First-principles data

Sc5Ir6Al (space group Immm) by DFT-r2SCAN -> interband ε2 (3 eV) 7.8, interband ε2 (5 eV) 18
cubic K6Na15Tl18H (space group Pm-3, No. 200) by DFT-r2SCAN -> nearest neighbours (Tl–H) 2.40 Å, nearest neighbours (Na–Tl) 3.17 Å, nearest neighbours (K–Tl) 3.68 Å